DFT results

anatase TiO2, Co at the Ti position (Co_Ti), total magnetization (μB): 3 for q = +2, 2 for q = +1, metastable minimum for q = +2
functional: r2SCAN + one-dimensional multiphonon theory with HSE06 coupling
remark: the same atoms are lower as another defect; from an extrapolated curve; other routes probably dominate; such values missed their lab check badly, and real capture can be far faster
direct nonradiative multiphonon electron capture cross section at T = 300 K, initial charge state +2: 6.7e-24 cm²

Cu2O (Pn-3m), interstitial H, net spin 0 μB at charge +1 and 1 μB at charge 0, in a metastable form at charge +1
functional: r2SCAN + one-dimensional multiphonon theory with HSE06 coupling
remark: other routes probably dominate; depends on where the coupling is taken; such values missed their lab check badly, and real capture can be far faster
direct MPE hole capture cross section at 300 K (initial charge 0): 1.6e-17 cm²

monoclinic HfO2 (P21/c), Mg on Hf's site next to a vacancy of O, on the O site with 4 Hf neighbours at a mean 2.20 Å, net spin 1 μB at charge -1 and 0 μB at charge -2, in a metastable form at charge -1
functional: HSE06 + one-dimensional multiphonon theory
remark: depends on where the coupling is taken; such values missed their lab check badly, and real capture can be far faster
direct nonradiative multiphonon electron capture cross section at T = 300 K, initial charge state -1: 3.8e-18 cm²
direct nonradiative multiphonon electron capture cross section at T = 150 K, initial charge state -1: 6.8e-19 cm²
direct nonradiative multiphonon electron capture cross section at T = 450 K, initial charge state -1: 8.5e-18 cm²
C_n (300 K, direct multiphonon capture, defect charge q = -1 before capture): 3.5e-11 cm³/s
thermal activation energy of σ_n near 300 K, electron capture at q = -1: 0.06 eV

zinc-blende BN, B-on-N antisite defect (B_N), net spin moment: 1 μB for charge +1, 2 μB for charge 0
functional: r2SCAN + one-dimensional multiphonon theory with HSE06 coupling
remark: the spin is unsure; from an extrapolated curve; such values missed their lab check badly, and real capture can be far faster
direct MPE hole capture cross section at 300 K (initial charge 0): 2e-14 cm²

beta-Ga2O3 (C2/m), P at the O position (P_O), 4-fold Ga-coordinated O site, mean distance 2.01 Å, total magnetic moment 1 μB for q = +4 and 0 μB for q = +3
functional: r2SCAN + one-dimensional multiphonon theory with HSE06 coupling
remark: it has rearranged away from the named sites; one charge is never the lowest (negative U); the same atoms are lower as another defect; an unsure charge correction; one vibration describes it poorly; from an extrapolated curve; other routes probably dominate; such values missed their lab check badly, and real capture can be far faster
direct nonradiative multiphonon electron capture cross section at T = 300 K, initial charge state +4: 4.7e-16 cm²

alpha-Al2O3, W at the Al position (W_Al), net spin moment: 1 μB for charge +2, 2 μB for charge +1
functional: r2SCAN + one-dimensional multiphonon theory with HSE06 coupling
remark: a lower state was found; from an extrapolated curve; such values missed their lab check badly, and real capture can be far faster
direct MPE hole capture cross section at 300 K (initial charge +1): 1.3e-21 cm²

diamond cubic Si, complex of a substitutional Al impurity and a substitutional Pt impurity (Al_Si–Pt_Si), net spin moment: 0 μB for charge +1, 1 μB for charge 0
functional: DD-r2SCAN + one-dimensional multiphonon theory with HSE06 coupling
remark: the carrier changes its orbital on the way; from an extrapolated curve; such values missed their lab check badly, and real capture can be far faster
direct MPE hole capture cross section at 300 K (initial charge 0): 8.6e-16 cm²

β-Si3N4 (P63/m), Al on Si's site next to O on N's site, on the N site with 3 Si neighbours at a mean 1.73 Å, net spin 0 μB at charge 0 and 1 μB at charge -1
functional: r2SCAN + one-dimensional multiphonon theory with HSE06 coupling
remark: one charge is never the lowest (negative U); one vibration describes it poorly; other routes probably dominate; such values missed their lab check badly, and real capture can be far faster
direct MPE hole capture cross section at 300 K (initial charge -1): 2e-20 cm²

alpha-quartz SiO2 (P3221), complex of Ge at the Si position and Sn at the Si position (Ge_Si–Sn_Si), net spin moment: 0 μB for charge 0, 1 μB for charge -1
functional: HSE06 + one-dimensional multiphonon theory
remark: the same atoms are lower as another defect; one vibration describes it poorly; near or past the s-wave limit, so it only shows fast capture; such values missed their lab check badly, and real capture can be far faster
direct nonradiative multiphonon electron capture cross section at T = 300 K, initial charge state 0: 3.3e-13 cm²
direct nonradiative multiphonon electron capture cross section at T = 150 K, initial charge state 0: 4e-13 cm²
direct nonradiative multiphonon electron capture cross section at T = 450 K, initial charge state 0: 2.9e-13 cm²
C_n (300 K, direct multiphonon capture, defect charge q = 0 before capture): 5.5e-06 cm³/s
thermal activation energy of σ_n near 300 K, electron capture at q = 0: -0.01 eV

zincite (ZnO), complex of N at the O position and a Zn vacancy (N_O–V_Zn), total magnetization (μB): 2 for q = +1, 1 for q = 0, metastable minimum for q = +1
functional: HSE06 + one-dimensional multiphonon theory
remark: one charge is never the lowest (negative U); from an extrapolated curve; such values missed their lab check badly, and real capture can be far faster
direct MPE hole capture cross section at 300 K (initial charge 0): 6.3e-18 cm²
direct MPE hole capture cross section at 150 K (initial charge 0): 3.6e-18 cm²
direct MPE hole capture cross section at 450 K (initial charge 0): 9.7e-18 cm²
hole capture coefficient C_p at 300 K by direct multiphonon capture, initial charge state 0: 5.6e-11 cm³/s
apparent activation energy E_σ for hole capture at charge 0, from the cross-section near 300 K: 0.03 eV

hexagonal La2O3 (P-3m1), Fe at the La position (Fe_La), net spin moment: 5 μB for charge 0, 4 μB for charge -1
functional: HSE06 + one-dimensional multiphonon theory
remark: the carrier changes its orbital on the way; one vibration describes it poorly; the host also self-traps holes; other routes probably dominate; such values missed their lab check badly, and real capture can be far faster
direct MPE hole capture cross section at 300 K (initial charge -1): 1.7e-21 cm²
direct MPE hole capture cross section at 150 K (initial charge -1): 2.9e-22 cm²
direct MPE hole capture cross section at 450 K (initial charge -1): 1.2e-20 cm²
hole capture coefficient C_p at 300 K by direct multiphonon capture, initial charge state -1: 1.3e-14 cm³/s
apparent activation energy E_σ for hole capture at charge -1, from the cross-section near 300 K: 0.11 eV

monoclinic ZrO2, C at the O position (C_O), O site, CN = 3 (Zr), d_avg = 2.09 Å, M = 2 μB (q = +2), 1 μB (q = +1), metastable at q = +1
functional: DD-r2SCAN + one-dimensional multiphonon theory with HSE06 coupling
remark: one charge is never the lowest (negative U); the spin is unsure; from an extrapolated curve; other routes probably dominate; such values missed their lab check badly, and real capture can be far faster
direct nonradiative multiphonon electron capture cross section at T = 300 K, initial charge state +2: 1e-19 cm²